Calculations on the recoil ejection of Ge from the surface of Cl-terminated Ge(100)-(2×1) (one Cl per dimer atom) (single MD trajectory, 10.42 eV outward normal recoil of Ge (4 Ge-Ge surface bonds, depth 3.28 Å below the top atom), cell area 1.28 nm², 0 K) with r²SCAN molecular dynamics yield a maximum restoring force F$_{max}$ on Ge of 4.68 eV/Å, a vertical rise Δz of Ge at maximum force of 0.69 Å, a polar emission angle as the Ge comes clear of the surface of 46 °, an E$_{kin}$,∥(Ge) on clearing the surface of 0.34 eV, an E$_{kin}$ of the slab at the instant the ejected Ge clears the surface of 1.40 eV and a displacement of the most displaced slab atom as the germanium atom clears the surface of 0.92 Å.